Simulation summary

* decomposition of surface-bound N₂H₄ to surface-bound NH₂NH and H on Ir(211) with 1.8 coadsorbed CH₂CHCH₂ per nm², 1.09 nm² cell: harmonic transition-state theory on optB88-vdW//rev-vdW-DF2 (remark: the same calculation in rev-vdW-DF2 missed its lab check on clean surfaces' barriers) base-10 logarithm of the forward reaction rate constant in s⁻¹ at 200 °C 8.6, base-10 logarithm of the forward reaction rate constant in s⁻¹ at 300 °C 9.3, base-10 logarithm of the forward reaction rate constant in s⁻¹ at 400 °C 9.9, 300 °C reverse rate constant per site at unit coverages, log10(k/s⁻¹) 1.9
* decomposition of surface-bound H₂O₂ to surface-bound OOH and H on Rh(111) with 3.0 coadsorbed PF₃ per nm², 1.01 nm² cell: harmonic transition-state theory on rev-vdW-DF2 (remark: this method missed its lab check on clean surfaces' barriers; only an estimate, as no saddle converged; further bonds break past the saddle) base-10 logarithm of the forward reaction rate constant in s⁻¹ at 200 °C 8.9, base-10 logarithm of the forward reaction rate constant in s⁻¹ at 300 °C 9.4, base-10 logarithm of the forward reaction rate constant in s⁻¹ at 400 °C 9.8
* *AlCl₂I → *AlCl₂ + *I on Ni₂Al₃(10-11) (Al-terminated): harmonic transition-state theory on RPBE//rev-vdW-DF2 base-10 logarithm of the forward reaction rate constant in s⁻¹ at 200 °C 10.0, base-10 logarithm of the forward reaction rate constant in s⁻¹ at 300 °C 10.5, base-10 logarithm of the forward reaction rate constant in s⁻¹ at 400 °C 10.9, 300 °C reverse rate constant per site at unit coverages, log10(k/s⁻¹) 8.9, log10 of the reaction probability per gas-surface collision at 300 °C 0.0
* reaction Sc(CH3C(O)CHC(CH2)O)(acac)* → Sc(acac)* + CH3C(O)CHC(CH2)O* on Sc/Si-terminated ScSi(010) (axes c < a < b), acac: acetylacetonate: harmonic transition-state theory on RPBE//rev-vdW-DF2 (remark: only an estimate, as no saddle converged) base-10 logarithm of the forward reaction rate constant in s⁻¹ at 200 °C -14.2, base-10 logarithm of the forward reaction rate constant in s⁻¹ at 300 °C -9.5, base-10 logarithm of the forward reaction rate constant in s⁻¹ at 400 °C -6.2, 300 °C reverse rate constant per site at unit coverages, log10(k/s⁻¹) 3.0
* reaction AlH3(N(CH3)3)* → AlH3* + N(CH3)3* on Al/Sc-terminated Al3Sc(111) precovered with 6.9 Cl per nm², 1.16 nm² cell: harmonic transition-state theory on optB88-vdW//rev-vdW-DF2 (remark: the same calculation in rev-vdW-DF2 missed its lab check on clean surfaces' barriers; an adsorbed state may be short-lived; it may split as it lands; only an estimate, as no saddle converged; may be too fast, as any rise to the separated fragments isn't counted) base-10 logarithm of the forward reaction rate constant in s⁻¹ at 200 °C 6.2, base-10 logarithm of the forward reaction rate constant in s⁻¹ at 300 °C 7.5, base-10 logarithm of the forward reaction rate constant in s⁻¹ at 400 °C 8.5
* the reaction SiHI2* → SiHI* + I* on Si/Ti-terminated C54-TiSi2(131) (axes a < b < c): harmonic transition-state theory on rev-vdW-DF2 (remark: this method missed its lab check on barriers) base-10 logarithm of the forward reaction rate constant in s⁻¹ at 200 °C 12.2, base-10 logarithm of the forward reaction rate constant in s⁻¹ at 300 °C 12.3, base-10 logarithm of the forward reaction rate constant in s⁻¹ at 400 °C 12.4, 300 °C reverse rate constant per site at unit coverages, log10(k/s⁻¹) 5.9
* elementary step RuCl₄* + B* ⟶ RuCl₃* + BCl* on B-precovered Ru(0001) at 23.6 B per nm², 1.02 nm² cell: harmonic transition-state theory on r2SCAN+rVV10//rev-vdW-DF2 (remark: the same calculation in rev-vdW-DF2 missed its lab check on clean surfaces' barriers; the surface itself rearranges; a bond is so stretched that an adsorbate may be little more than its pieces; an adsorbed state may be short-lived; the layer has a lower arrangement that the search missed; the barrier may be far too high, as the path may not begin at the reactant's lowest pose; the search may have missed a lower arrangement of the layer; the barrier may be far too high, as the top wasn't joined to the reactant; the barrier may be too low, as DFT didn't follow the whole path; no saddle, as the path falls straight to the products; may be too fast, as any rise to the separated fragments isn't counted) log10 of the site-normalized forward rate constant in s⁻¹ at unit coverages, 200 °C 4.5, log10 of the site-normalized forward rate constant in s⁻¹ at unit coverages, 300 °C 6.0, log10 of the site-normalized forward rate constant in s⁻¹ at unit coverages, 400 °C 7.1
* Al(N(CH₃)₂)Cl(ads) → Al(N(CH₃)₂)(ads) + Cl(ads) on D0₂₃ ZrAl₃(110) (Al-terminated): harmonic transition-state theory on rev-vdW-DF2 (remark: this method missed its lab check on barriers) base-10 logarithm of the forward reaction rate constant in s⁻¹ at 200 °C 6.4, base-10 logarithm of the forward reaction rate constant in s⁻¹ at 300 °C 7.5, base-10 logarithm of the forward reaction rate constant in s⁻¹ at 400 °C 8.3, 300 °C reverse rate constant per site at unit coverages, log10(k/s⁻¹) 11.4
* SiCl₂CH₃* → CH₃* + SiCl₂* on HfSi(210) (Si-term., b < c < a): harmonic transition-state theory on optB88-vdW//rev-vdW-DF2 (remark: the same calculation in rev-vdW-DF2 missed its lab check on barriers) base-10 logarithm of the forward reaction rate constant in s⁻¹ at 200 °C -0.8, base-10 logarithm of the forward reaction rate constant in s⁻¹ at 300 °C 1.6, base-10 logarithm of the forward reaction rate constant in s⁻¹ at 400 °C 3.3, 300 °C reverse rate constant per site at unit coverages, log10(k/s⁻¹) 9.8
* Al(CH₃)₃F* + MoF₅* → Al(CH₃)₂F* + Mo(CH₃)F₅* on Mo(111): harmonic transition-state theory on optB88-vdW//rev-vdW-DF2 (remark: the same calculation in rev-vdW-DF2 missed its lab check on barriers; only an estimate, as no saddle converged; further bonds break past the saddle) log10 of the site-normalized forward rate constant in s⁻¹ at unit coverages, 200 °C -4.4, log10 of the site-normalized forward rate constant in s⁻¹ at unit coverages, 300 °C -1.2, log10 of the site-normalized forward rate constant in s⁻¹ at unit coverages, 400 °C 1.0, 300 °C reverse rate constant per site at unit coverages, log10(k/s⁻¹) -5.5
* reaction Ir(C2H4)2(Cp)* + H* → Ir(C2H4)2* + CpH* on Si-terminated IrSi(011) (axes b < a < c): harmonic transition-state theory on rev-vdW-DF2 (remark: this method missed its lab check on barriers; the path may rise further; the barrier may be far too high, as the path may not begin at the reactant's lowest pose; only an estimate, as no saddle converged) log10 of the site-normalized forward rate constant in s⁻¹ at unit coverages, 200 °C -3.0, log10 of the site-normalized forward rate constant in s⁻¹ at unit coverages, 300 °C 0.2, log10 of the site-normalized forward rate constant in s⁻¹ at unit coverages, 400 °C 2.4, 300 °C reverse rate constant per site at unit coverages, log10(k/s⁻¹) -14.5
* reaction Al(N(CH3)2)3* → Al(N(CH3)2)2* + N(CH3)2* on Al-terminated θ-CuAl2(001) precovered with 3.3 (Cp) per nm², 1.83 nm² cell: harmonic transition-state theory on RPBE//rev-vdW-DF2 (remark: the surface itself rearranges; the layer rearranges into a higher form than its reference, and a lower one may exist; the search may have missed a lower arrangement of the layer; may be too fast, as any rise to the separated fragments isn't counted; the reactant is unbound in this method, so this means little) base-10 logarithm of the forward reaction rate constant in s⁻¹ at 200 °C -14.9, base-10 logarithm of the forward reaction rate constant in s⁻¹ at 300 °C -10.5, base-10 logarithm of the forward reaction rate constant in s⁻¹ at 400 °C -7.3